Calculated properties

## SnTe5 (P2/m), (100) surface, 5.5 Å film
optPBE-vdW results
remark: doubtful: the gap is so narrow that the bands may be crossed or inverted
theoretical band gap: 0.10 eV

## CaAg2GaS4 (I-42m), (100)-oriented surface, 6.8 Å thick film
DFT-PBEsol results
surface energy: 0.41 J/m²

## Li4IrO5 (I4/m)
DFT-HSE06 results
density of states within about 0.4 eV of the Fermi level: 0.238 states/eV per atom

## CrAlB (P2/m)
DFT-PBEsol results
density of states within about 0.4 eV of the Fermi level: 0.593 states/eV per atom

## MnCoPd3Ni3 (P4mm)
DFT-PBEsol results
lattice constant a: 3.700 Å
lattice constant c: 7.244 Å

## BaAgSbSe3 (P21/m), (010) surface, 12.7 Å film
DFT-HSE06 results
electron affinity: 3.20 eV

## Ba2Cu2SO3 (Fmmm)
DFT-r2SCAN results
energy of formation: -1.51 eV per atom

## W4Mo4Cr (Fmmm), (010) surface, 4.7 Å film
DFT-r2SCAN results
surface energy: 3.61 J/m²

## La2PdCu3Al4 (P-4m2), La_Cu^× (4-fold site), 40-atom supercell
r2SCAN+SOC results
density of states within about 0.4 eV of the Fermi level: 0.571 states/eV per atom

## Sn5BiSe6 (C2/m), (010)-oriented surface, 18.6 Å thick film
DFT-PBEsol results
density of states within about 0.2 eV of the Fermi level: 0.273 states/eV per atom

## Pt6ZnSb (P4/mmm)
DFT-r2SCAN results
density of states within about 0.4 eV of the Fermi level: 0.480 states/eV per atom

## Zr3VSe8 (R-3m), two-dimensional crystal, number of layers: 2
vdW-DF results
density of states within about 0.2 eV of the Fermi level: 0.469 states/eV per atom
spin polarisation near the Fermi level: 86.06 %
largest spin moment on one atom: 1.488 μB

## ordered Cs1.5K0.5In3 (I-4m2)
DFT-PBEsol results
energy of formation: -0.17 eV per atom

## wurtzite CdTe, (10-10)-oriented surface, 15.8 Å thick film
DFT-PBEsol results
electron affinity: 4.12 eV
experimental value: CdTe (zinc blende, F-43m): electron affinity 4.3 eV

## Hf3PtS8, Vac_S^× (site 4 of 4) in a sheet, vs. pure elements, 36 atoms/cell
r2SCAN+D3(BJ) results
defect formation energy: 2.03 eV

## Pt5Ni4Cu (P4/mmm)
LDA+SOC results
density of states within about 0.4 eV of the Fermi level: 1.533 states/eV per atom
largest spin moment on one atom: 0.254 μB
largest orbital moment on one atom, in size: 0.022 μB

## MgAu5Al (P4/mmm), In substituting for Au (12-fold site), 1 in 20
DFT-PBEsol results
substitution energy: 0.25 eV

## ferruccite (NaBF4), (100)-oriented surface, 10.2 Å thick film
DFT-r2SCAN results
electron affinity: 0.99 eV

## PdNi2Al3 (P4/mmm)
HISS results
theoretical band gap: 0.00 eV

## Hf3RuZn2, (110) slab, thickness ~9 Å, Co replacing the outermost Ru atoms
DFT-PBEsol results
mean distance to the nearest neighbour: 2.702 Å
height between the outermost atoms: 6.979 Å
distance from a replaced site to the nearest atom of the rest of the film: 2.510 Å

## Ag9Cu (P4/m)
EAM (force field) results
volume: 16.6 Å³ per atom

## EuCuSb (P63/mmc)
HSE12 results
density of states within about 0.4 eV of the Fermi level: 0.044 states/eV per atom
spin polarisation near the Fermi level: 79.61 %
largest spin moment on one atom: 6.982 μB

## ScNiAl4 (P2_1/m), (110)-oriented surface, 3.8 Å thick film
AM05 results
remark: doubtful
density of states within about 0.2 eV of the Fermi level: 0.685 states/eV per atom

## BeZn3Se2S2 (Cmm2)
AM05+U results
volume: 18.9 Å³ per atom

## CaRhSiN (P4/nmm)
DFT-PBEsol results
density of states within about 0.4 eV of the Fermi level: 0.187 states/eV per atom

## Ag8Cu (R-3), (0001)-oriented surface, 13.8 Å thick film
HISS results
density of states within about 0.2 eV of the Fermi level: 0.271 states/eV per atom

## LaNiBN (P4/nmm), (100)-oriented surface, 3.7 Å thick film
WC results
remark: doubtful: it includes the strain energy of another functional's geometry
surface energy: 1.83 J/m²

## TaWSe3Te (P-6m2)
r2SCAN+rVV10 results
lattice constant a: 3.436 Å
lattice constant c: 26.75 Å

## ordered W0.5Mo0.5Ge2 (Cmmm), (010)-oriented surface, 16.4 Å thick film
r2SCAN+SOC results
work function: 4.50 eV

## Sr2MgZn (P4/mmm)
DFT-PBEsol results
bulk modulus: 24 GPa

## Cs2Rb2OAt2 (I4/mmm), (100) surface, 14.2 Å film
PET-MAD-S 1.6 (machine-learned potential) results
surface energy: 0.19 J/m²

## Sr2Cu4InGe3 (P-4m2), Vac_Ge^× (4-fold site), vs. pure elements, 30 atoms/cell
SevenNet-l3i5 (machine-learned potential) results
defect formation energy: 1.13 eV